DFT (r2SCAN) run on Pt₆SnSb (space group P4mm) finished: density = 16.85 g/cm³, energy above competing phases = 42 meV/atom, cohesive energy = 5.27 eV/atom, states at Fermi level = 0.49 per eV per atom
DFT (r2SCAN) run on FeZrN₂ (space group R3̄m) finished: density = 6.62 g/cm³, energy above competing phases = 104 meV/atom, cohesive energy = 5.98 eV/atom, states at Fermi level = 0.27 per eV per atom
r²SCAN+rVV10 run on PbTiSnO₆ (space group Pca2₁) finished: density = 7.40 g/cm³, energy above competing phases = 10 meV/atom, cohesive energy = 5.29 eV/atom
r²SCAN+U run on ZnNi₃O₄ (space group Pm3̄m) finished: density = 6.83 g/cm³
DFT (r2SCAN) run on RbCuTe (space group P63/mmc) finished: density = 4.95 g/cm³, energy above competing phases = 13 meV/atom, cohesive energy = 3.00 eV/atom
DFT (r2SCAN) run on HfGe₂ (hafnium digermanide) (space group Immm) finished: density = 9.92 g/cm³, cohesive energy = 5.10 eV/atom, states at Fermi level = 0.286 per eV per atom
DFT (r2SCAN) run on Ta₂MnAl₃ (space group P6₃/mmc) finished: density = 9.05 g/cm³, energy above competing phases = -27 meV/atom, cohesive energy = 5.35 eV/atom, states at Fermi level = 0.47 per eV per atom
DFT (r2SCAN) run on La₄Cu₃Ge₂O₆ (space group P3̄m1) finished: density = 6.86 g/cm³, energy above competing phases = 167 meV/atom, cohesive energy = 5.77 eV/atom, states at Fermi level = 0.13 per eV per atom
r²SCAN+rVV10 run on KMoN2 (space group C2/c) finished: density = 3.78 g/cm³, energy above competing phases = 68 meV/atom, cohesive energy = 4.67 eV/atom
r²SCAN+rVV10 run on Nb₂Sn₃C (space group P3̄m1) finished: density = 7.85 g/cm³, energy above competing phases = 100 meV/atom, cohesive energy = 5.52 eV/atom, states at Fermi level = 0.37 per eV per atom
DFT (r2SCAN) run on Be2SiC2 (space group P-4m2) finished: density = 2.85 g/cm³, energy above competing phases = 44 meV/atom, cohesive energy = 5.75 eV/atom
DFT (r2SCAN) run on Mn₂Si₃ (space group P4̄c2) finished: density = 5.15 g/cm³, energy above competing phases = 153 meV/atom, cohesive energy = 4.21 eV/atom, states at Fermi level = 0.14 per eV per atom
DFT (r2SCAN) run on Y₂Al₂₅N₂₇ (space group P3m1) finished: density = 3.51 g/cm³, energy above competing phases = 66 meV/atom, cohesive energy = 5.80 eV/atom
DFT (r2SCAN) run on Ni₂Pd₆CuAu₃Al₆ (space group Amm2) finished: density = 10.24 g/cm³, energy above competing phases = 31 meV/atom, cohesive energy = 4.49 eV/atom, states at Fermi level = 0.35 per eV per atom
DFT (r2SCAN) run on Zr7Co4As8 (space group F-43m) finished: density = 6.66 g/cm³, energy above competing phases = 67 meV/atom, cohesive energy = 5.24 eV/atom
r²SCAN+rVV10 run on CuCrO4 (space group P21/m) finished: density = 4.28 g/cm³, energy above competing phases = -56 meV/atom, cohesive energy = 4.69 eV/atom